Computed values

Crystal & Space group & Case & Functional & Remark & Result \\
\hline
Zr$_4$Hf$_4$CN$_7$ & Cm & neutral missing Zr atom (site 3 of 4), 48-atom supercell & DFT (PBEsol) & - & DOS within ~0.4 eV of E$_F$ 0.255 states/eV per atom \\
Al$_2$ScSi & I-4m2 & neutral missing Sc atom, 36-atom supercell & HSE06 hybrid DFT & - & DOS within ~0.4 eV of E$_F$ 0.299 states/eV per atom \\
Mn$_2$LaBaS$_5$ & P4/mmm & neutral missing La atom, 36-atom supercell & r2SCAN meta-GGA & not the ground state & DOS within ~0.4 eV of E$_F$ 0.271 states/eV per atom; spin polarization around the Fermi energy 72.88 %; total magnetic moment per cell 33.11 Bohr magnetons; largest local magnetic moment (spin contribution) 3.913 Bohr magnetons \\
Ta3WS6Se2 & Imm2 & - & HSE06+D3(BJ) & - & DOS within ~0.4 eV of E$_F$ 0.392 states/eV per atom \\